Computed values

an extra Rh atom in amorphous Ga2O3, charge 0, mean over cells' lowest sites by DFT (r2SCAN) (remark: this method missed its lab check; a learned potential made the glass; charge or spin leaves the guest in some cells) → distance from Rh to its nearest neighbor 1.96 Å